First-principles data

Crystal	Symmetry	System	Functional	Remark	Result	experiment
Mn$_3$Ag$_4$In	I4/mmm	on the lattice of Mn3Pd4In	DFT-PBEsol	-	density of states within about 0.2 eV of the Fermi level 0.638 states/eV per atom; spin polarisation near the Fermi level -47.55 %; largest spin moment on one atom 3.622 μB	-
V$_3$W$_2$C$_2$N$_3$	R3m	-	DFT-PBEsol	-	density of states within about 0.2 eV of the Fermi level 0.631 states/eV per atom	-
BaIrCu$_2$	R-3m	-	r2SCAN+rVV10	-	density of states within about 0.2 eV of the Fermi level 0.501 states/eV per atom; mean Fermi velocity 4.448 10⁵ m/s	-
ScRuZn$_5$	P4/mmm	+1.2% biaxial strain in the (001) plane	MS-PBEl	-	density of states within about 0.2 eV of the Fermi level 0.595 states/eV per atom	-
ordered SnS$_{0.5}$Se$_{1.5}$	P3m1	on the lattice of W2SSe3	rev-vdW-DF2	-	density of states within about 0.2 eV of the Fermi level 0.555 states/eV per atom	-
Pd$_4$Cu$_3$Sn$_2$	C2/m	-	HISS	-	density of states within about 0.2 eV of the Fermi level 0.202 states/eV per atom	-
B2 TiRu	Pm-3m	-1.5% uniaxial strain along [111], other dimensions held	DFT-r2SCAN	-	density of states within about 0.2 eV of the Fermi level 0.233 states/eV per atom; mean Fermi velocity 7.101 10⁵ m/s; energy relative to the unstrained cell 4.194 meV/atom; uniaxial stress, positive in tension -5.485 GPa	-
Mn$_3$FePdNi$_3$	P4mm	-	DFT-HSE06	-	density of states within about 0.2 eV of the Fermi level 0.181 states/eV per atom; spin polarisation near the Fermi level 18.95 %; largest spin moment on one atom 4.093 μB	-
HgHF	P4/nmm	-	DFT-r2SCAN	-	density of states within about 0.2 eV of the Fermi level 0.161 states/eV per atom	-
diniobium carbide	P-3m1	+0.75% biaxial strain in the (10-10) plane	TM	-	density of states within about 0.2 eV of the Fermi level 0.402 states/eV per atom; mean Fermi velocity 3.195 10⁵ m/s; energy relative to the unstrained cell 1.634 meV/atom; mean in-plane stress, positive in tension 2.582 GPa	-
CaNiSi$_2$	Cmmm	-	TM	-	density of states within about 0.2 eV of the Fermi level 0.397 states/eV per atom; energy relative to the Cmcm structure 26.30 meV/atom	-
Pt$_5$Cu	P-62m	-	DFT-HSE06	-	density of states within about 0.2 eV of the Fermi level 1.195 states/eV per atom	-
Ru$_4$NiAl$_5$	C2/m	+1.5% uniaxial strain along [010]	r2SCAN+rVV10	-	density of states within about 0.2 eV of the Fermi level 0.437 states/eV per atom; energy relative to the unstrained cell 2.856 meV/atom; uniaxial stress, positive in tension 4.723 GPa	-
ordered InAs$_{0.5}$P$_{0.5}$	P4/mmm	-	BEEF-vdW	-	density of states within about 0.2 eV of the Fermi level 0.639 states/eV per atom	-
MnFe$_3$Co$_3$Ni	P4mm	-	DFT-r2SCAN	-	density of states within about 0.2 eV of the Fermi level 0.496 states/eV per atom; spin polarisation near the Fermi level -47.18 %; largest spin moment on one atom 3.546 μB	-
Ta$_2$Ni$_3$	P4/nmm	-	DFT (LDA)	-	density of states within about 0.2 eV of the Fermi level 0.494 states/eV per atom	-
Sc$_4$AsSe$_4$	C2/m	-	DFT-HSE06	-	density of states within about 0.2 eV of the Fermi level 0.223 states/eV per atom	-
VHfPtSe6	P3m1	-	rev-vdW-DF2	-	density of states within about 0.2 eV of the Fermi level 0.355 states/eV per atom; spin polarisation near the Fermi level 67.14 %; largest spin moment on one atom 1.361 μB	-
ScAuGa	P-6m2	-	DFT-HSE06	-	density of states within about 0.2 eV of the Fermi level 0.303 states/eV per atom; mean Fermi velocity 8.102 10⁵ m/s	-
IrIn4	Im-3m	-	MS-B86bl	doubtful	density of states within about 0.2 eV of the Fermi level 0.812 states/eV per atom	-
NbZn$_2$Sn	P4/mmm	-	MS-B86bl	-	density of states within about 0.2 eV of the Fermi level 0.583 states/eV per atom; mean Fermi velocity 5.061 10⁵ m/s	-
Y$_3$Rh$_2$AuIn$_3$	P-62m	-	v2-sregTM	-	density of states within about 0.2 eV of the Fermi level 0.635 states/eV per atom	-
Nb5Te4	I4/m	-0.5% biaxial strain in the (001) plane	SOGGA11	-	density of states within about 0.2 eV of the Fermi level 0.631 states/eV per atom	-
FePt$_2$Ni	P4/mmm	-0.75% biaxial strain in the (001) plane	DFT-r2SCAN	-	density of states within about 0.2 eV of the Fermi level 0.576 states/eV per atom; mean Fermi velocity 4.464 10⁵ m/s; spin polarisation near the Fermi level -52.61 %; largest spin moment on one atom 3.491 μB; energy relative to the unstrained cell 1.444 meV/atom; mean in-plane stress, positive in tension -2.415 GPa	-
UGeSe	I4/mmm	+1.5% uniaxial strain along [001], other dimensions held	DFT-r2SCAN	-	density of states within about 0.2 eV of the Fermi level 1.897 states/eV per atom; spin polarisation near the Fermi level 90.98 %; largest spin moment on one atom 2.079 μB	unstrained UGeSe (UGeTe type, I4/mmm): ordered moment 0.3 μB (for U)
In$_2$Al$_2$P$_3$Sb	R3m	-2% biaxial strain in the (11-20) plane	DFT (LDA)	-	density of states within about 0.2 eV of the Fermi level 0.072 states/eV per atom	-
HfRh$_5$	Cmmm	-0.5% biaxial strain in the (001) plane	HSE12s	-	density of states within about 0.2 eV of the Fermi level 0.677 states/eV per atom; energy relative to the unstrained cell 0.921 meV/atom; mean in-plane stress, positive in tension -2.108 GPa	-
Ta3Ni4	I4/mmm	+2% uniaxial strain along [100], other dimensions held	DFT (LDA)	-	density of states within about 0.2 eV of the Fermi level 0.530 states/eV per atom	-
Fr$_2$CuCl$_5$	P4/mmm	+1.5% biaxial strain in the (001) plane	DFT-PBEsol	-	density of states within about 0.2 eV of the Fermi level 0.499 states/eV per atom; spin polarisation near the Fermi level 50.43 %; energy relative to the unstrained cell 0.369 meV/atom; mean in-plane stress, positive in tension 0.161 GPa	-
VPdAu	Pmmm	-	DFT-r2SCAN	-	density of states within about 0.2 eV of the Fermi level 0.699 states/eV per atom	-
Y$_5$SiSe$_4$	I4/m	-	DFT (LDA)	-	density of states within about 0.2 eV of the Fermi level 0.409 states/eV per atom	-
Sc$_4$PtNi$_2$Al	R-3m	-	HSE12s	-	density of states within about 0.2 eV of the Fermi level 0.500 states/eV per atom	-